crystal  symmetry  case  method  E_vac − E_VBM [eV]
orthorhombic Cl4 Cs1 Cu2 Tl1  I222  (010) facet, 4.0 Å film  PBEsol  5.5